{"formula": "bare Cu(111) surface", "case": "reaction [CHO2]* + Ru(tmm)(CO)3 → [CHO2]Ru(tmm)(CO)2* + CO (Ru(tmm)(CO)3 = tricarbonyl(trimethylenemethane)ruthenium) at a full inhibitor layer of HCOOH (bound by HCOOH → CHO2* + ½ H2; 6.7 per nm²), less one molecule per cell,, surface cell area 1.48 nm², p = 10 Pa", "xc": "transition-state theory on optB88-vdW//r²SCAN+rVV10", "remark": "not checked against measurements; with estimated vibrations", "log10 of the net turnover frequency in s⁻¹ at 150 °C, neglecting competing reactions": -10.0, "log10 of the net turnover frequency in s⁻¹ at 250 °C, neglecting competing reactions": -8.3, "log10 of the net turnover frequency in s⁻¹ at 350 °C, neglecting competing reactions": -7.1}
{"formula": "bare W(110)", "case": "reaction Hf(NMe2)4 → Hf(NMe2)3* + NMe2* (Hf(NMe2)4 = tetrakis(dimethylamido)hafnium) at a full inhibitor layer of aniline (bound by aniline → C6H6N* + ½ H2; 2.7 per nm²), 1.48 nm² cell, gas at 10 Pa", "xc": "transition-state theory on r²SCAN+rVV10", "remark": "not checked against measurements; the inhibitors move aside, over an unknown barrier; the product can fall back, so it assumes a further step that takes 1 s; with estimated vibrations", "log10 of the net turnover frequency in s⁻¹ at 150 °C, neglecting competing reactions": -13.6, "log10 of the net turnover frequency in s⁻¹ at 250 °C, neglecting competing reactions": -13.7, "log10 of the net turnover frequency in s⁻¹ at 350 °C, neglecting competing reactions": -14.6}
{"formula": "non-crystalline Si3N4 with 4.3 surface NH2 and 4.3 surface NH per square nanometer", "case": "reaction C8H18O3P* + H* → C8H18 + HO3P* at a full inhibitor layer of octylphosphonic acid (bound by OctPO3H2 + NH2* → PC8H18O3* + NH3; 4.3 per nm²), 1.16 nm² periodic slab model", "xc": "transition-state theory on HSE06-D3(BJ)//r²SCAN+rVV10", "remark": "r2SCAN+rVV10 missed its lab check on layers' densities and losses; its edge-sharing tetrahedra may be unusually reactive; one patch of a glass that a learned potential made; other bonds change too; the slab has a lower form", "log10 of the net turnover frequency in s⁻¹ at 150 °C, neglecting competing reactions": -21.2, "log10 of the net turnover frequency in s⁻¹ at 250 °C, neglecting competing reactions": -14.5, "log10 of the net turnover frequency in s⁻¹ at 350 °C, neglecting competing reactions": -10.0, "log10 of the net turnover frequency in s⁻¹ at 450 °C, neglecting competing reactions": -6.7}
{"formula": "amorphous HfO2 with 6.7 OH/nm²", "case": "reaction SiMe2(nOct)(NMe2) → SiMe2(nOct)* + NMe2* (SiMe2(nOct)(NMe2) = (dimethylamino)dimethyl(octyl)silane), surface cell area 2.39 nm², p = 10 Pa", "xc": "transition-state theory on r²SCAN+rVV10", "remark": "this method missed its lab check on sticking probabilities; includes a rearrangement of the surface; one patch of a glass that a learned potential made; other bonds change too; the product can fall back, so it assumes a further step that takes 1 s; with estimated vibrations", "log10 of the net turnover frequency in s⁻¹ at 150 °C, neglecting competing reactions": -12.2, "log10 of the net turnover frequency in s⁻¹ at 250 °C, neglecting competing reactions": -10.6, "log10 of the net turnover frequency in s⁻¹ at 350 °C, neglecting competing reactions": -11.6, "log10 of the net turnover frequency in s⁻¹ at 450 °C, neglecting competing reactions": -12.6}
{"formula": "amorphous Si2N2O with surface coverages of 1.7 nm⁻² for NH2, 3.4 nm⁻² for OH and 3.4 nm⁻² for NH", "case": "reaction N-H* + Hf(OtBu)4 → N-Hf(OtBu)3* + tBuOH (Hf(OtBu)4 = tetrakis(tert-butoxo)hafnium), surface cell area 1.18 nm², p = 10 Pa", "xc": "transition-state theory on rev-vdW-DF2//r²SCAN+rVV10", "remark": "this method missed its lab check on sticking probabilities; a lower, reacted state exists; crowded by its periodic images; its edge-sharing tetrahedra may be unusually reactive; one patch of a glass that a learned potential made; the slab has a lower form; with estimated vibrations", "log10 of the net turnover frequency in s⁻¹ at 150 °C, neglecting competing reactions": -1.5, "log10 of the net turnover frequency in s⁻¹ at 250 °C, neglecting competing reactions": -2.4, "log10 of the net turnover frequency in s⁻¹ at 350 °C, neglecting competing reactions": -2.9, "log10 of the net turnover frequency in s⁻¹ at 450 °C, neglecting competing reactions": -3.4}
{"formula": "surface product of (t-BuN)2Mo(NMe2)2 + O-H* → O-Mo(N-t-Bu)2(NMe2)* + NHMe2 on a-Ta2O5 with 4.7 OH sites per square nanometer", "case": "reaction Mo(NtBu)2(NMe2)* + H2 → MoH(NtBu)2* + HNMe2, surface cell area 1.27 nm², p = 10 Pa", "xc": "transition-state theory on HSE06-D3(BJ)//r²SCAN+rVV10", "remark": "not checked against measurements; one patch of a glass that a learned potential made; the reference surface relaxed to a lower form; the slab has a lower form", "log10 of the net turnover frequency in s⁻¹ at 150 °C, neglecting competing reactions": -10.3, "log10 of the net turnover frequency in s⁻¹ at 250 °C, neglecting competing reactions": -7.9, "log10 of the net turnover frequency in s⁻¹ at 350 °C, neglecting competing reactions": -6.2, "log10 of the net turnover frequency in s⁻¹ at 450 °C, neglecting competing reactions": -5.0}
{"formula": "bare Ru(0001) surface", "case": "reaction Co(CO)3(NO) → Co(CO)2(NO)* + CO*, surface cell area 1.01 nm², p = 10 Pa", "xc": "transition-state theory on r²SCAN+rVV10", "remark": "this method missed its lab check on sticking probabilities; the product can fall back, so it assumes a further step that takes 1 s; the saddle may be that of another motion", "log10 of the net turnover frequency in s⁻¹ at 150 °C, neglecting competing reactions": 1.6, "log10 of the net turnover frequency in s⁻¹ at 250 °C, neglecting competing reactions": 1.5, "log10 of the net turnover frequency in s⁻¹ at 350 °C, neglecting competing reactions": 1.5, "log10 of the net turnover frequency in s⁻¹ at 450 °C, neglecting competing reactions": 1.5}
{"formula": "model native oxide of Cu: Cu2O(100), bridging OH coverage 5.6 per nm²", "case": "reaction O-H* + MoO2(acac)2 → O-MoO(OH)(acac)2* (MoO2(acac)2 = bis(acetylacetonato)dioxomolybdenum), surface cell area 1.43 nm², p = 10 Pa", "xc": "transition-state theory on r²SCAN+rVV10", "remark": "this method missed its lab check on sticking probabilities; a higher saddle may lie on the way; an unconfirmed saddle; crowded by its periodic images; from a constrained structure, not a true saddle; the product can fall back, so it assumes a further step that takes 1 s; with estimated vibrations", "log10 of the net turnover frequency in s⁻¹ at 150 °C, neglecting competing reactions": -1.8, "log10 of the net turnover frequency in s⁻¹ at 250 °C, neglecting competing reactions": -2.5, "log10 of the net turnover frequency in s⁻¹ at 350 °C, neglecting competing reactions": -4.7, "log10 of the net turnover frequency in s⁻¹ at 450 °C, neglecting competing reactions": -6.4}